First-principles data

At the r2SCAN level, Sc$_{4}$BCl$_{6}$ [Pbam] shows a CIELAB lightness L* of 54, a CIELAB a* of 5, a color parameter b* of 23 and a CIELAB chroma C* of 23.
At the r2SCAN level, K$_{2}$CdBe$_{2}$S$_{4}$ [C2/m] shows an average Bader volume of K of 20.9 Å3, an average Bader volume of Cd of 16.8 Å3, an average Bader volume of Be of 2.1 Å3 and an average Bader volume of S of 31.3 Å3.
At the r2SCAN level, Ba$_{3}$Mg$_{2}$Au$_{4}$ [C2/m] shows a formation energy from the elements of -0.67 eV atom⁻¹.
At the r2SCAN level, Zn3In2O6 [R3m] shows an atomic volume of 12.7 Å3/atom.
According to r2SCAN, Cr$_{3}$Fe [Pm$\bar{3}$n] has a nearest-neighbour Cr–Cr distance of 2.29 Å and a closest Cr–Fe contact distance of 2.56 Å.
At the r²SCAN+rVV10 level, C$_{9}$H$_{10}$O$_{2}$ [P2$_{1}$] shows a single-crystal elastic constant C44 of 7.1 GPa, a single-crystal elastic constant C55 of 6.8 GPa, a single-crystal elastic constant C66 of 6.9 GPa, a single-crystal elastic constant C15 of -0.2 GPa, a single-crystal elastic constant C25 of 3.3 GPa and a single-crystal elastic constant C35 of -2.5 GPa.
According to r2SCAN, SrAg$_{2}$O$_{2}$ [I4$_{1}$/amd] has an average Bader volume of Ag of 19.2 Å3, an average Bader volume of Sr of 17.1 Å3 and an average Bader volume of O of 14.0 Å3.
According to r2SCAN, NbPdBi [I4/mmm] has a theoretical band gap with SOC of 0.00 eV.